| Formula | Space group | Case | Method | Remark | ΔEf [eV atom⁻¹] |
|---|---|---|---|---|---|
| Co4CuW | F-43m | - | r²SCAN | doubtful: a missing or small moment may come from starting with too little spin, or none | 0.29 |
| NbPd | P4/nmm | - | r²SCAN | - | -0.30 |
| ScAlTe3 | Pmm2 | 2 + 2 superlattice | SevenNet-0 (machine-learned potential) | - | -0.74 |
| In2GaAlSb2As2 | Cm | 4 + 4 superlattice | PBEsol | - | -0.15 |
| CdK4PbSnZn | Cm | - | HSE06 | - | -0.20 |
| Ag2AuPt | P-3m1 | SL with (m, n) = (3, 3) | r²SCAN | - | -0.06 |
| TiFeIrGa | F-43m | - | rMS-RPBEl | - | -0.69 |
| AgGaPd2 | P4/mmm | - | LDA | doubtful: it includes the strain energy of another functional's geometry | -0.44 |
| Mg2Ag3Hg | P-3m1 | - | r2SCAN+SOC | doubtful: it includes the strain energy of another functional's geometry | -0.15 |
| Sr2Zn2In4SnPb | P4mm | 2 + 2 superlattice | r²SCAN | - | -0.38 |
| Ir2Sn2SeS | P-1 | 4 + 4 superlattice | PET-OMat-S (machine-learned potential) | - | -0.40 |
| LuScSe4 | P4mm | SL with (m, n) = (1, 1) | LDA | doubtful: it includes the strain energy of another functional's geometry | -1.43 |
| Al3CuPt4 | Pmmm | - | MACE-MPA-0 (machine-learned potential) | - | -0.86 |
| SeZr | Cmcm | - | r²SCAN | - | -1.46 |
| BiLiSrTe3 | P2_1/m | - | HSE06 | - | -1.00 |
| Po2Bi2S | - | sheet | MS0 | doubtful: it includes the strain energy of another functional's geometry | -0.11 |